* PbSiGe<sub>2</sub> in No. 156, -2.4% [1-100] uniaxial strain: MACE-MPA-0 (machine-learned potential) volume 26 Å³/atom
* SnSeTe in No. 156, constrained to the PtSeTe lattice: LDA (VWN) density of states within about 0.2 eV of the Fermi level 0.380 states/eV per atom
* ZnSnO2 in P4mm: r²SCAN (remark: doubtful) hole mass (harmonic mean over directions) 1.105 m_e
* NaCaBr<sub>3</sub> in No. 221: TPSS computed smallest direct gap 3.802 eV
* VTi<sub>2</sub>C<sub>2</sub>N in No. 164, constrained to the HfTi<sub>2</sub>C<sub>2</sub>N lattice: TPSS density of states within about 0.2 eV of the Fermi level 0.333 states/eV per atom
* calcium metaantimonate in No. 162, constrained to the PbSb<sub>2</sub>O<sub>6</sub> lattice: GLLB-SC electron effective mass 0.50 m_e
* Co<sub>3</sub>PdCu<sub>2</sub> in No. 156: revPBE density of states within about 0.2 eV of the Fermi level 0.821 states/eV per atom, spin polarisation near the Fermi level -59.98 %, largest spin moment on one atom 1.800 μB
* TiSiC<sub>2</sub> in No. 186: PET-OMat-S (machine-learned potential) bulk modulus 173 GPa
* Pt<sub>2</sub>NiCu<sub>3</sub> in No. 8: SevenNet-0 (machine-learned potential) bulk modulus 198 GPa
* CoNi<sub>2</sub>Cu in No. 12, +2% (001) biaxial strain: LDA magnetic moment 0.7 μB/atom
* Pd<sub>3</sub>PtGe<sub>2</sub>Sn<sub>2</sub> in No. 6: PBEsol formation energy -0.5 eV/atom
* Sr2HfTiO6 in P4/mmm, at 5 GPa: MACE-MPA-0 (machine-learned potential) volume 13 Å³/atom